Computed values

crystal & symmetry & method & softest optical mode frequency at q = 0 (negative if unstable) [cm⁻¹] \\
\hline
CaFePN & P4/nmm & MACE-MPA-0 (machine-learned potential) & 153.2 \\
tetragonal ScZr3Cu4 & P4/mmm & SevenNet-0 (machine-learned potential) & 51.38 \\
trigonal Cs3F2Cl & P-3m1 & SevenNet-l3i5 (machine-learned potential) & 32.14 \\
monoclinic Hf8C2N3 & C2/m & PET-OMat-S (machine-learned potential) & 71.79 \\